Calculated properties

| crystal | space group | case | method | remark | result |
|---|---|---|---|---|---|
| (210) Cu1 Si1 Zr1 surface | Pnma, orthorhombic | - | RPBE | on (210), next to Cu and Zr | RPBE energy barrier for dissociative chemisorption of H2(g) 0.22 eV; RPBE activation energy for H2* dissociation 0.42 eV; E_TS for H2 dissociation in RPBE 0.22 eV; E_ads(dissociated H2, adjacent fragments, RPBE) -0.53 eV |
| Bi12 Ca1 Ru4 | Im-3, cubic | - | r2SCAN | - | volume per atom 27 Å³/atom |
| diamond-cubic Ge | Fd-3m, cubic | - | r²SCAN+rVV10 | - | calculated lowest direct bandgap 0.47 eV |
| Ca3Ir4Ge4 | I-43m | (310) surface | r2SCAN | perhaps lowered by a distortion | specific surface energy 1.4 J m⁻² |
| Cd3 S1 Te2 | P3m1, trigonal | Rh at the Cd position | the study of a defect (r²SCAN+rVV10, against HSE06's band edges) | - | ΔH_f of the defect at E_F = E_VBM + E_g/2 in its most favorable growth limit 1.70 eV; defect formation energy at mid-gap on the lowest-energy site under the most favorable growth conditions 1.70 eV |
| Ca2 Li3 | Fdd2, orthorhombic | - | r2SCAN | - | compression modulus 16 GPa |
| spinel Fe2GeO4 | - | start: HSE06 | DFT (HSE06) | - | bandgap of the HSE06 calculation used as input to G0W0 2.17 eV |
| Mo3 Si4 | I4/mmm, tetragonal | - | r2SCAN | −1.49 eV on another face | r²SCAN adsorption energy of S -2.22 eV |
| (0001) Bi1 Pd2 Te2 surface | P6_3/mmc, hexagonal | - | r2SCAN | on (0001), next to Te | E_a(H2S* dissociation, r2SCAN) 1.21 eV; r²SCAN barrier height E_b for dissociative chemisorption of gaseous H2S 1.13 eV; r2SCAN dissociative adsorption energy of H2S (adjacent fragments) 1.08 eV; energy of the H2S dissociation transition state with the r2SCAN functional 1.129 eV |
| InAlSb2 | I-42d | - | r2SCAN | - | shear modulus μ 27 GPa; tensile modulus 69 GPa |
| AgIn2AsS2 | I-4m2 | neutral S vacancy | r2SCAN | - | vacancy-induced change in total magnetic moment 0.00 μB |
| As8 Se3 | R-3m, rhombohedral | - | r²SCAN+D4 | - | compression modulus 38 GPa |
| CuTi5Nb18O36 | P1 | - | r²SCAN+U | - | crystal density 5.38 g/cm³; energy above the convex hull of competing phases 61 meV/atom; Fermi-level density of states 0.08 per eV per atom |
| TlFeSe2 | C2/m | (001) surface | r2SCAN | - | specific surface energy 0.1 J m⁻² |
| La4 N3 | R-3m, rhombohedral | - | rev-vdW-DF2 | - | E_f -1.3 eV atom⁻¹ |
| Al2 Ga1 P3 | Cc, monoclinic | Be at the Al position | a hydrogen-like model (on r²SCAN's band mass) | a hydrogen-like estimate | min(E_T − E_V, E_C − E_T) for the deepest defect level 0.08 eV; energy of the defect's acceptor level (E_VBM = 0) 0.08 eV |